First-principles data

At the LDA level, Ag3AuCd4Sb4 in P-43m (remark: doubtful: it includes the strain energy of another functional's geometry) shows a mixing enthalpy with respect to F-43m AuCdSb and F-43m AgCdSb of 0.601 meV atom⁻¹.